Simulation summary

With PBE0-D3(BJ)//ωB97X-D3(BJ), we obtain for the gas-phase dissociative electron attachment e⁻ + SbMe2(NEtMe) → SbMe2⁻ + NEtMe (remark: not checked against measurements) a thermodynamic energy threshold E_thr at 0 K of 1.31 eV.
Calculations on substitutional Ca on the Ga site next to substitutional Sc on the Ga site in GaN (charge 0, spin 1/2, about C1 symmetry, nucleus: N with 3 Ga at 1.96 to 1.99 Å and 1 Ca at 2.25 Å, with the most spin) with r²SCAN on HSE06 geometries (remark: in a test radical the isotropic part was over 25% off the all-electron value) yield a ¹⁴N isotropic hyperfine coupling constant of 44.0 MHz and an axial part b of the ¹⁴N hyperfine interaction (A∥ = a_iso + 2b) of 30.9 MHz.
With HSE06, we obtain for C on O's site next to Sc on Hf's site in monoclinic HfO2 (P21/c) (charge +2, spin 1/2, on the O site with 3 Hf at a mean 2.08 Å, about C1 symmetry, nucleus: O with 4 Hf at 2.11 to 2.29 Å, 2.54 Å from the atom with the most spin) an isotropic hyperfine parameter a for ¹⁷O of -10.9 MHz, an axial component of the ¹⁷O hyperfine tensor, (A∥ − A_iso)/2 of -2.89 MHz, a ¹⁷O NQCC of -1.05 MHz, a quadrupole asymmetry parameter of 0.52, an integrated spin magnetization in the atom's Voronoi volume of 0.022 electrons and an atomic s spin population ρs (PAW sphere) of 0.001 electrons.
Calculations on a hydroxyl's H at interstitial H (charge -1; with two electrons trapped on metals) in amorphous multicomponent oxide with In, Ga and Zn cations in a mole ratio of 10:1:1 with LAK on r²SCAN geometries (remark: such values missed their lab check, which had only other elements; a learned potential made the glass; most sites may ionize in a larger cell; some sites aren't minima in HSE06; most sites include a lasting rearrangement of the glass; most sites are probably less stable than at charge +1) yield a site-averaged ²H NMR quadrupolar coupling magnitude C_Q (30 sites) of 0.243 MHz, a min abs(C_Q) for ²H over 30 sites of 0.151 MHz, a max abs(C_Q) for ²H over 30 sites of 0.292 MHz, a SD (1σ) of abs(C_Q) for ²H over 30 sites of 0.036 MHz, a mean abs(C_Q) of ²H over 7 sites where the attached O is coordinated by 2 In of 0.224 MHz and a mean abs(C_Q) for ²H over the 3 sites whose O is coordinated to 2 In + 1 Ga of 0.230 MHz.
Calculations on Sb on an interfacial Si site (coincidence interface, Si-terminated CoSi₂(111) / Ti(0001)) (areal solute density 1/0.86 nm⁻², commensurate 7:12 surface cells, θ = 10.9°, ε(Ti) = -2.2%, -2.2%) with RPBE (remark: not checked against measurements; an idealized interface, with no sites tried inside the Ti; the partner has distorted; the interface was relaxed in a higher electronic state) yield a minimum segregation energy over all sites, relative to a substitutional site in bulk CoSi₂ (negative if bound) of -0.53 eV.
With rev-vdW-DF2, we obtain for carbon diffusion from below toward the Mo(111) surface (1.9 at./nm² of C, subsurface-to-surface migration between the most stable sites, starting depth up to 2.15 Å) (remark: this method missed its lab check) an overall electronic energy barrier (w/o ZPVE) of 1.50 eV, a zero-point energy (ZPE) contribution to the activation barrier of -0.03 eV and a frequency factor at 300 °C of 8.1e+12 s⁻¹.
Calculations on cleavage along a (111) plane doped with Ru at Cu sites in cubic Cu (Fm3̄m, no. 225) (18.09 Ru atoms/nm² (1 per primitive in-plane cell), charge-neutral supercell, cleaved between atomic layers 2.06 Å apart) with r²SCAN+rVV10 on r²SCAN geometries (remark: not checked against measurements) yield a change in unrelaxed cleavage energy per Ru atom with respect to the pristine crystal of 0.21 eV, a critical stress σc for rigid cleavage, estimated at the r²SCAN peak-stress opening of 29.6 GPa and a relative change in maximum cleavage stress with respect to the pristine crystal, estimated at the separation where the r²SCAN traction peaks of 23.0 %.
With RPBE on rescaled rev-vdW-DF2 geometries, we obtain for inward diffusion of F at the Ir(111) surface (the most weakly bound atom of an adsorbed layer of 5.2 F atoms/nm² (3 per cell), with the others left on the surface, from its most stable site on the surface to that 2.15 to 4.3 Å deep) (remark: not checked against measurements; metastable, as a structure with another adatom moved lies lower; the saddle leads to a state with a displaced host atom; the saddle leads to a state with another adatom moved) an overall electronic energy barrier (w/o ZPVE) of 6.62 eV.